Simulation summary

Crystal & Symmetry & Case & Functional & Remark & Result \\
\hline
tetragonal Ag7Ni & I4/mmm & - & EAM (force field) & - & C44 51.71 GPa; Poisson's ratio (Voigt–Reuss–Hill average) 0.358; longitudinal sound velocity v_l (polycrystalline) 3.924 km/s; v_t (polycrystal) 1.844 km/s; Θ_D (elastic) 242.8 K \\
hexagonal AlNiZn2 & P6_3/mmc & - & r²SCAN & - & enthalpy of formation -0.28 eV atom⁻¹ \\
Nb3Ru4Ag & I4/mmm & - & PET-OMat-S (machine-learned potential) & - & lowest optical phonon frequency at Γ (imaginary shown as negative) 80.40 cm-1 \\
rhombohedral NiSi2TiV2 & R-3m & -4.5% biaxial strain in the (0001) plane, other dimensions held & r²SCAN & - & calculated bandgap 0.00 eV \\
hexagonal AgAu3In3Pd2 & P-62m & at 10 GPa & r²SCAN & - & DOS within ~0.2 eV of E_F 0.278 states/eV per atom \\
C11H15AuCl2N2O2 & P1 & - & TASK & - & calculated direct gap E_g,dir 1.926 eV \\
3R-CuInO2 & - & +1.5% shear strain between [1-100] and [11-20] & HLE16 & - & calculated direct gap E_g,dir 1.734 eV \\
trigonal CrHf2N6Nb3 & P3m1 & - & OFR2 & doubtful: it includes the strain energy of another functional's geometry & enthalpy of formation -1.37 eV atom⁻¹ \\
Fe2WCSn & P4/mmm & -2% biaxial strain in the (001) plane & LDA & doubtful & magneto-crystalline anisotropy energy per atom (positive values indicate an easy axis) -0.057 meV per atom; magnetocrystalline anisotropy energy density (positive for an easy axis) -0.774 MJ/m³; orbital moment of the most magnetic element 0.049 μ_B; strain energy per atom 12.38 meV per atom; mean in-plane stress σ_∥ (positive = tensile) -8.661 GPa \\
orthorhombic Al6Co5Ir & Cmmm & - & PBEsol & - & compression modulus 202 GPa \\
orthorhombic NiSiV & Pnma & +2.4% uniaxial strain along [001] & r²SCAN & - & DOS within ~0.4 eV of E_F 0.708 states/eV per atom; strain energy per atom 4.315 meV per atom; σ (uniaxial, tension positive) 4.883 GPa \\
trigonal Mo2S5Te3W2 & P3m1 & - & LDA & doubtful: it includes the strain energy of another functional's geometry & enthalpy of formation -0.69 eV atom⁻¹ \\